Simulation summary

Crystal  System  Functional  Remark  Reacting W-C distance at the transition state [Å]  Reacting C-Ti distance at the transition state [Å]
clean TiN(100)  reaction W(CO)6 → W(CO)5* + CO* at a full inhibitor layer of aniline (bound by aniline → C6H6N* + ½ H2; 4.5 per nm²), 1.78 nm² supercell  r²SCAN+rVV10  an unconfirmed saddle  3.17  4.84